First-principles data

| Formula | Method | Remark | Dissociation energy at 0 K [eV] |
|---|---|---|---|
| SbO2Br⁺ → SbO2⁺ + Br (gas phase) | ωB97M-V//ωB97X-D3(BJ) | not checked against measurements; unsure, as CCSD(T) disagrees; a ground state's spin is unsure | 1.23 |